[SnCl2(OH)4]²⁻(aq), octahedrally coordinated, singlet spin state / ωB97M-V/SMD//B3LYP-D4 with no outer waters / WBO(Sn–Cl): 0.50 / Sn–OH Wiberg bond index (min): 0.52 / maximum Sn–OH Wiberg bond index: 0.54
[SnCl(OH)5]²⁻(aq), octahedrally coordinated, singlet spin state / ωB97M-V/SMD//B3LYP-D4 with no outer waters / WBO(Sn–Cl): 0.48 / Sn–OH Wiberg bond index (min): 0.51 / maximum Sn–OH Wiberg bond index: 0.52